Computed values

gaseous BCl3(NMe3)⁺, doublet, in loosely held pieces, cation of: trichloro(trimethylamine)boron; ωB97X-D3(BJ); E_ZPE: 3.484 eV
gaseous SnF3⁻, singlet, anion of: tin trifluoride; ωB97X-D3(BJ); E_ZPE: 0.126 eV
gaseous BBr⁻, doublet, anion of: boron monobromide; ωB97X-D3(BJ); E_ZPE: 0.025 eV; harmonic frequency: 396 cm^-1
gaseous SnH2I⁻, singlet, anion of: dihydridoiodotin; ωB97X-D3(BJ); E_ZPE: 0.326 eV
gaseous TaCl4(OiPr)⁺, doublet, cation of: tetrachloro(isopropoxo)tantalum; ωB97X-D3(BJ); E_ZPE: 2.836 eV
gaseous HfCl2, name: hafnium dichloride; ωB97X-D3(BJ); E_ZPE: 0.049 eV
gaseous SeO2(OH)⁻, singlet, anion of: hydroxodioxoselenium; ωB97X-D3(BJ); E_ZPE: 0.529 eV; lowest vibrational frequency in the harmonic approximation: 213 cm^-1; maximum harmonic vibrational wavenumber: 3803 cm^-1
gaseous ZnCl(StBu)⁻, doublet, anion of: (tert-butanethiolato)chlorozinc; ωB97X-D3(BJ); E_ZPE: 3.396 eV
gaseous BCl2(NCO)⁺, doublet, cation of: dichloro(isocyanato)borane; ωB97X-D3(BJ); E_ZPE: 0.545 eV; maximum harmonic vibrational wavenumber: 2456 cm^-1
gaseous GaCl2(SMe), name: dichloro(methanethiolato)gallium; ωB97X-D3(BJ); E_ZPE: 1.153 eV; lowest vibrational frequency in the harmonic approximation: 60 cm^-1; maximum harmonic vibrational wavenumber: 3192 cm^-1
gaseous MoCl5(NHtBu)⁺, doublet, rearranged, cation of: (tert-butylamido)pentachloromolybdenum; ωB97X-D3(BJ) (remark: the ion is at best metastable); E_ZPE: 4.050 eV
gaseous RhCl4⁻, triplet, anion of: rhodium tetrachloride; ωB97X-D3(BJ); E_ZPE: 0.124 eV; lowest vibrational frequency in the harmonic approximation: 52 cm^-1; maximum harmonic vibrational wavenumber: 376 cm^-1
gaseous NbH4⁻, triplet, anion of: niobium tetrahydride; ωB97X-D3(BJ); E_ZPE: 0.538 eV; lowest vibrational frequency in the harmonic approximation: 483 cm^-1; maximum harmonic vibrational wavenumber: 1632 cm^-1
gaseous ZnEt(CF3)⁺, doublet, cation of: ethyl(trifluoromethyl)zinc; ωB97X-D3(BJ); E_ZPE: 2.070 eV
gaseous BH(OMe)2⁺, doublet, cation of: dimethoxyborane; ωB97X-D3(BJ); E_ZPE: 2.590 eV
gaseous ZrCl3(OAc), name: (acetato)trichlorozirconium; ωB97X-D3(BJ); E_ZPE: 1.511 eV
gaseous IrOCl4⁺, singlet, rearranged, cation of: tetrachlorooxoiridium; ωB97X-D3(BJ); E_ZPE: 0.235 eV; lowest vibrational frequency in the harmonic approximation: 43 cm^-1; maximum harmonic vibrational wavenumber: 1097 cm^-1
gaseous MoCl5(NMe3)⁻, triplet, anion of: pentachloro(trimethylamine)molybdenum; ωB97X-D3(BJ); E_ZPE: 3.572 eV
gaseous YCl2(OMe), name: dichloro(methoxo)yttrium; ωB97X-D3(BJ); E_ZPE: 1.180 eV; lowest vibrational frequency in the harmonic approximation: 10 cm^-1; maximum harmonic vibrational wavenumber: 3099 cm^-1
gaseous ZrMe(OMe), name: methoxo(methyl)zirconium; ωB97X-D3(BJ) (remark: a ground state's spin is unsure); E_ZPE: 2.029 eV
gaseous Rh(acac)2⁺, singlet, cation of: bis(acetylacetonato)rhodium; ωB97X-D3(BJ) (remark: a ground state's spin is unsure); E_ZPE: 6.237 eV
gaseous SiHFClI, name: chlorofluoroiodosilane; ωB97X-D3(BJ); E_ZPE: 0.402 eV; lowest vibrational frequency in the harmonic approximation: 136 cm^-1; maximum harmonic vibrational wavenumber: 2333 cm^-1
gaseous PdO, name: palladium monoxide; ωB97X-D3(BJ); E_ZPE: 0.034 eV; harmonic frequency: 553 cm^-1
gaseous MgS, name: magnesium monosulfide; ωB97X-D3(BJ); E_ZPE: 0.035 eV; harmonic frequency: 569 cm^-1